Computed values

[TM] (100)-oriented Cu2GeSeTe2 surface (Imm2), thickness t = 8.5 Å (remark: doubtful: it includes the strain energy of another functional's geometry): surface formation energy = 0.4 J/m²
[HSE06] (010)-oriented Tl2PdClBr3 surface (Amm2), thickness t = 20.2 Å: surface formation energy = 0.1 J/m²
[MS1] NbWS3Se (P21/m): mean density of states in a window of roughly ±0.4 eV centred on E_F = 0.422 states/eV per atom
[rVV10] AlSiO3, (10-10) film, about 8 Å thick (on the ordered crystal's own axes): ionization potential = 6.1 eV
[mBEEF] Mg7Sc7P2Se12 (P1), widely separated impurity pair: mean density of states in a window of roughly ±0.4 eV centred on E_F = 0.482 states/eV per atom
[r²SCAN] ZrNb3C3 (R3m), neutral Zr vacancy, 28-atom cell: mean outward NN displacement Δr around the defect = 0.012 angstrom, maximum atomic displacement in the host lattice = 0.125 angstrom
[r²SCAN] (11-20)-oriented Ba5Sr2 surface (R-3m), thickness t = 3.4 Å: mean density of states in a window of roughly ±0.2 eV centred on E_F = 2.541 states/eV per atom
[HSE06] Li2CaGe (Fm-3m): theoretical energy gap = 0.3 eV
[HSE06] CsAlTe2 (C2/c): shortest nearest-neighbor distance = 2.622 angstrom
[rev-vdW-DF2] Ti4CoCu3 (I4mm), neutral antisite Ti on the Cu sublattice (next to 4 Co, 4 Cu and 6 Ti), 32 atoms/cell: mean density of states in a window of roughly ±0.4 eV centred on E_F = 0.965 states/eV per atom
[rev-vdW-DF2] (110)-oriented Ti2Pt2GaSb surface (I-42d), thickness t = 10.7 Å (remark: doubtful: it includes the strain energy of another functional's geometry): surface formation energy = 1.9 J/m²
[MVS] (101)-oriented ordered Hf2.5Ti0.5Rh2 surface (P4/mmm), thickness t = 9.6 Å: mean density of states in a window of roughly ±0.2 eV centred on E_F = 0.799 states/eV per atom